Q: What does PBEsol give for Ga<sub>2</sub>AlP<sub>2</sub>Sb in P3m1?
A: The V/N is 22.9 A^3/atom.

Task: estimate the PBEsol result for BaPbPBr in Pmm2.
Answer: V/N 42.6 A^3/atom

Q: What does HSE06 give for Ga<sub>3</sub>AlP<sub>3</sub>Sb in Pmm2?
A: The calculated band gap E<sub>g</sub> is 1.47 eV.

Task: estimate the r2SCAN result for Ba<sub>4</sub>Ti<sub>3</sub>O<sub>10</sub> in Cmce (under 3 GPa pressure).
Answer: calculated E<sub>g</sub>^dir 2.411 eV

Task: estimate the EAM (force field) result for W<sub>3</sub>Ta<sub>5</sub> in P2/m.
Answer: V/N 17.1 A^3/atom

Q: What does r2SCAN give for HfZrTi<sub>2</sub>NbN<sub>5</sub> in Imm2 ([010] axis strained uniaxially by +2%)?
A: The maximum first-shell bond length around hafnium is 2.256 Å and the mean transverse normal strain is -0.328 %.

Task: estimate the PBEsol result for Pb₄SSeTe₂ in #25 (+0.8% biaxial strain in the (010) plane).
Answer: calculated band gap E<sub>g</sub> 0.24 eV

Q: What does PBEsol give for Sr<sub>2</sub>Pt<sub>2</sub>Cd in Immm (+6.75% shear, axes [100] and [010])?
A: The density of states within about 0.2 eV of the Fermi energy is 0.444 states/eV per atom, the E<sub>strain</sub> is 12.88 meV per atom and the shear stress is 2.583 GPa.

Q: What does SevenNet-0+D3(BJ) (machine-learned potential) give for Ti<sub>2</sub>N<sub>2</sub>O in Cmc2<sub>1</sub> ((100) in-plane biaxial strain of -1%)?
A: The V/N is 15.1 A^3/atom.

Task: estimate the PBE result for MoRu in P4/mmm.
Answer: density of states within about 0.2 eV of the Fermi energy 1.086 states/eV per atom and mean magnitude of the group velocity on the Fermi surface 5.878 10⁵ m/s

Task: estimate the PBE result for Zr<sub>2</sub>HfO<sub>6</sub> in P-3m1 (under 7.5 GPa pressure).
Answer: relative volume change -2.902 %

Task: estimate the PBEsol result for GeSi<sub>2</sub>N<sub>4</sub> in Imma (+3.38% shear, axes [010] and [001]).
Answer: average nearest-neighbor distance 1.827 Å, minimum first-shell coordination distance d<sub>min</sub> of Ge 1.957 Å and maximum first-shell bond length around germanium 1.984 Å

Task: estimate the PW91 result for BaPbTi<sub>2</sub>O<sub>6</sub> in I4mm (remark: doubtful: it includes the strain energy of another functional's geometry).
Answer: heat of formation -2.72 eV atom⁻¹

Task: estimate the PBEsol result for SrCdS<sub>2</sub>O<sub>8</sub> in Amm2.
Answer: density ρ 4.084 g cm⁻³, average nearest-neighbor distance 1.638 Å, lattice parameter a 7.140 Å, lattice parameter b 7.048 Å, lattice parameter c 6.337 Å and average distance from the Sr site to its 8 nearest neighbors 2.514 Å

Task: estimate the PBEsol result for AgNi₄Er in F4̄3m (-1.5% biaxial strain in the (001) plane).
Answer: density ρ 10.67 g cm⁻³, average nearest-neighbor distance 2.517 Å, minimum first-shell coordination distance d<sub>min</sub> of Ag 2.804 Å, maximum first-shell bond length around silver 2.954 Å and strain perpendicular to the (001) plane 1.611 %

Q: What does PBEsol give for ordered SnS<sub>1.75</sub>Te<sub>0.25</sub> in R3m ((0001) in-plane biaxial strain of +1%)?
A: The E<sub>strain</sub> is 0.958 meV per atom and the average in-plane stress (σ<sub>xx</sub> + σ<sub>yy</sub>)/2 (tensile > 0) is 0.782 GPa.